DFT results

AlN/Al0.5625Ga0.4375N on AlN(0001) by HSE06 + SOC (remark: this method failed a lab check: barrier for holes) => hole barrier from the first layer into the second -0.355 eV